clean C54-TiSi2(001) surface, tricarbonyl(trimethylenemethane)ruthenium adsorbed on a full inhibitor layer of (dimethylamino)trimethylsilane (bound by SiMe3(NMe2) → SiC3H9* + C2H6N*; 1.3 per nm²), 1.57 nm² cell, gas at 10 Pa | transition-state theory on r2SCAN+rVV10 (remark: not checked against measurements; the slab has a lower form; with estimated vibrations) | log10 of the equilibrium fractional coverage by the intact molecule, ignoring reactions (250 °C) -9.1
fourth transition state in the aqueous cleavage of the Si-O bond of SiF2-O in the ring SiF2O(SiH2O)4 (a cluster model of SiO2) by water, 3 further explicit waters, in pure water, associative path; at this point: Si-O breaks | B3LYP-D4/C-PCM | Si-O distance (bond to the leaving group) 2.186 Å | magnitude of the imaginary frequency 118 cm-1
cobalt [#225], freestanding 0.61-nm-diameter nanowire oriented along the [110] direction, 7 atoms per repeat, 300 K, current along the wire | RPBE on rescaled PBEsol geometries (remark: not checked against measurements; a lower magnetic state may have been missed) | ballistic conductance 7.67 G₀ | ballistic conductance per cross-sectional area 1.90 ×10¹⁵ S/m² | ratio to the bulk's ballistic conductance per area 1.19 | ratio to the bulk's conductivity (at the same constant relaxation time) 1.12 | share of the ballistic conductance in the majority spin channel 39 %
initially bare Cu(111), after adsorbing 27.3 H per nm², 0.66 nm² cell | r2SCAN+rVV10 (remark: a rebuilt layer, which a real surface needn't reach; this method missed its lab check on level shifts) | work function 4.76 eV | change in work function from the unmodified surface -0.19 eV
amorphous MoO3 surface bearing 4.1 OH groups per square nanometer, a model of the native oxide on Mo metal, tricarbonyl(trimethylenemethane)ruthenium adsorbed on a full inhibitor layer of acetic acid (bound by AcOH + OH* → C2H3O2* + H2O; 4.1 per nm²), 1.46 nm² cell | optB88-vdW//r2SCAN+rVV10 (remark: not checked against measurements; a structure isn't fully relaxed; one patch of a glass that a learned potential made; the reference layer relaxed to a lower form) | molecular adsorption energy (negative if bound) -0.75 eV
t-HfO2:Yb (P42/nmc) with 12.5% Yb on the cation sublattice and 3.12% charge-compensating V_O on the O sublattice, stress-free, one quasi-random Hf28Yb4O62 cell | r2SCAN meta-GGA (remark: the same calculation in r2SCAN+rVV10 missed its lab check; the tetragonal cell is distorted, and is tetragonal only on average) | energy relative to the polar Pca21 phase -4.9 meV per formula unit
layer of F adatoms on the N-terminated ε-TaN(10-11) surface, 1.12 nm² cell | optB88-vdW//rev-vdW-DF2 (remark: not checked against measurements; the surface itself rearranges; at best metastable in rev-vdW-DF2; may be far too high, as forms that rebuild the surface were set aside) | mean formation energy per adsorbate (19.7 per nm², against F2(g)) -3.40 eV
H-passivated Si(110) (one H per top-layer Si), recoil ejection of SiH from the surface, kick 50° from the outward normal at a random open azimuth to the group SiH as a whole, which has 3 Si-Si bonds to the surface and whose Si lies 1.22 Å below the highest atom, 1.25 nm² cell at 0 K, one trajectory after a recoil of 12.64 eV | r2SCAN molecular dynamics | rise of the SiH (at 8.91 fs) 0.51 Å | rise of the SiH (at 18.6 fs) 1.03 Å | rise of the SiH (at 28.6 fs) 1.50 Å | rise of the SiH (at 40.76 fs) 2.01 Å | rise of the SiH (at 54.9 fs) 2.52 Å | rise of the SiH (at 70.25 fs) 3.00 Å
bare W(110), reaction HfI4 → HfI3* + I* at a full inhibitor layer of 3-hexyne (bound by hexyne → C6H9* + ½ H2; 3.4 per nm²), less one molecule per cell,, 1.48 nm² cell | optB88-vdW//r2SCAN+rVV10 (remark: not checked against measurements; an unconfirmed saddle) | transition-state energy (relative to the separated reactants) -1.75 eV | shift of the transition-state energy by the inhibitor (inhibited less uninhibited surface, each at its best site) 2.72 eV
non-crystalline In–Ga–Zn oxide with [In]:[Ga]:[Zn] = 5:1:3, O vacancy (charge +1; the missing O was bonded to 3 In and 1 Zn; nearest metals Zn at 1.9 Å, In at 2.1 Å, In at 2.2 Å, In at 2.8 Å and Zn at 3.0 Å) | LAK on r2SCAN geometries (remark: not checked against measurements; a learned potential made the glass; it may ionize in a larger cell; this form is never the stable one in HSE06) | standard deviation of the whole ESR pattern from In, Ga and H hyperfine splittings 155.8 mT | standard deviation of the whole ESR pattern from In, Ga and H hyperfine splittings (without the nucleus that adds most) 29.1 mT | participation ratio of the spin (as a share of a cell of about 170 atoms) 0.081
the reaction Ti(CH3)(NH3)Cl3* → Ti(CH3)(NH2)Cl3* + H* on N/Ti-terminated TiN(100) | harmonic transition-state theory on optB88-vdW//rev-vdW-DF2 (remark: the same calculation in rev-vdW-DF2 missed its lab check on barriers) | log10 of the forward rate constant in s⁻¹ (200 °C) -1.4 | log10 of the forward rate constant in s⁻¹ (300 °C) 1.0 | log10 of the forward rate constant in s⁻¹ (400 °C) 2.7 | log10 of the backward rate constant in s⁻¹ (300 °C, per site at unit coverages) 3.4
bare GaAs(110), surface As atom (bonded to Ga, and to 2 O of the adsorbate; 1.4 Å above the adsorbate-free surface's top heavy atom) beside reacted O3 (split into O2 (on As and Ga) and O (on Ga)), coverage 0.74 per nm² | r2SCAN ΔSCF on r2SCAN+rVV10 geometries (remark: its lab check passed, but had no case like this; other products may be lower) | initial-state part of the As 3d5/2 shift (relative to the substrate's own line) 1.62 eV